{"formula": "Ba2La3Zn4", "sg": "I4/mmm", "xc": "r²SCAN+rVV10", "mean atomic volume [A^3/atom]": 31}
{"formula": "Na2BeSiSe4", "sg": "Pc", "xc": "DFT (r2SCAN)", "bulk modulus B [GPa]": 32}
{"formula": "Ba4PtSe3", "sg": "Pm-3m", "xc": "G0W0 from r²SCAN (with r²SCAN's spin-orbit coupling added)", "minimum vertical band gap from one-shot GW with spin-orbit coupling [eV]": 3.01, "calculated energy of the minimum direct gap above E_g in G₀W₀ with SO coupling [eV]": 0.07}
{"formula": "Cu3PSe3S", "sg": "Pmn2_1", "xc": "DFT (r2SCAN)", "volumetric mass density [g cm⁻³]": 5.21, "signed distance to the hull of all other phases (positive above) [meV per atom]": -2, "E_coh per atom [eV per atom]": 3.45}
{"formula": "BaLaAlTiO6", "sg": "Pmmm", "xc": "DFT (r2SCAN)", "net magnetization [μB per atom]": 0.0}
{"formula": "Sr16Ti6IrTaO32", "sg": "P2/m", "xc": "r²SCANh", "net magnetization [μB per atom]": 0.0}
{"formula": "NaInTe2", "sg": "I4/mcm", "xc": "r²SCAN+rVV10", "net magnetization [μB per atom]": 0.0}
{"formula": "Mg13Al16", "sg": "I-43m", "xc": "DFT (r2SCAN)", "volumetric mass density [g cm⁻³]": 2.23, "signed distance to the hull of all other phases (positive above) [meV per atom]": 45, "E_coh per atom [eV per atom]": 2.72, "density of states at the Fermi energy [per eV per atom]": 0.40}
{"formula": "AgCdGaTe3", "sg": "Cm", "xc": "HSEsol", "mean atomic volume [A^3/atom]": 31}
{"formula": "CsPb26Se26Br", "sg": "R3m", "xc": "HSEsol", "net magnetization [μB per atom]": 0.0}
{"formula": "SrPtF6", "sg": "R-3", "xc": "r²SCAN0", "net magnetization [μB per atom]": 0.0}
{"formula": "Ti2TcPd5", "sg": "Pmmm", "xc": "DFT (r2SCAN)", "mean atomic volume [A^3/atom]": 15}